At the r²SCAN+rVV10 level, trigonal CdTlAsBr₆ (P312) shows a mean Bader basin volume (Tl) of 32.4 Å³, a mean Bader basin volume (Cd) of 17.0 Å³, a mean Bader basin volume (As) of 16.0 Å³ and a mean Bader basin volume (Br) of 37.7 Å³.